TiN(001)/a-Al₂O₃/TiN(001) stack with 5.2 extra O atoms per nm², mean line of the regular Ti atoms inside the electrode in a stack / PBEsol on r2SCAN geometries (remark: one small model of the interface; the stack has a lower, rebuilt form) / standard deviation of per-atom Ti 2p shifts in the initial-state approximation 0.03 eV
amorphous HfO2 between TiN(111) electrodes with 5.2 more O per nm², mean line of the regular Ti atoms inside the electrode in a stack / PBEsol on r2SCAN geometries (remark: one small model of the interface; the stack has a lower, rebuilt form) / standard deviation of per-atom Ti 2p shifts in the initial-state approximation 0.04 eV
TiN(001)/m-ZrO₂(010)/TiN(001) stack, mean line of the regular Ti atoms inside the electrode in a stack / PBEsol on r2SCAN geometries (remark: one small model of the interface; the stack has a lower, rebuilt form) / standard deviation of per-atom Ti 2p shifts in the initial-state approximation 0.02 eV